DFT results

r2SCAN+rVV10 run on BaCdSiSe4 (Ama2) finished: crystal density = 4.83 g cm⁻³, energy above the convex hull of competing phases = -7 meV atom⁻¹, E_coh per atom = 3.93 eV per atom
hybrid DFT (HSE06) run on CsLiWO4 (#216) finished: computed bandgap = 5.96 eV